Simulation summary

1T-HfS2 (P-3m1), Ag on Hf's site; r2SCAN+rVV10; distance from the Ag atom to its nearest neighbour, S (charge +1) 2.48 Å; displacement of the Ag atom from the lattice site (charge +1) 0.01 Å; distance from the Ag atom to its nearest neighbour, S (charge 0) 2.46 Å; displacement of the Ag atom from the lattice site (charge 0) 0.00 Å; distance from the Ag atom to its nearest neighbour, S (charge -2) 2.56 Å; displacement of the Ag atom from the lattice site (charge -2) 0.00 Å